Simulation summary

gaseous Sb(CF3)Cl2, name: dichloro(trifluoromethyl)antimony by ωB97X-D3(BJ) → Sb–C distance 2.207 Å, r(Sb-Cl) (center to ligand) 2.316 Å, θ(C–Sb–Cl) 93 degrees, Cl-Sb-Cl bond angle 98 degrees
gaseous SbMe2Cl by PBE0-D3(BJ) → Sb-L bond length (L bound through C) 2.145 Å, Sb-L bond length (L bound through Cl) 2.370 Å, q(Sb) of the central atom, IAO 0.88 e, q(Sb) of the central atom from Bader analysis 1.26 e
gaseous SbMe2(SMe)⁻, doublet, anion of: (methanethiolato)dimethylantimony by ωB97X-D3(BJ) → r(Sb-C) (center to ligand) 2.163 Å, Sb–S distance 2.850 Å, C-Sb-C bond angle 93 degrees, smallest carbon–antimony–sulfur angle 81 degrees, ∠(C–Sb–S)_max 90 degrees
gaseous SbPhCl2 by PBE0-D3(BJ) → Sb-L bond length (L bound through C) 2.127 Å, Sb-L bond length (L bound through Cl) 2.351 Å, q(Sb) of the central atom, IAO 0.97 e, q(Sb) of the central atom from Bader analysis 1.45 e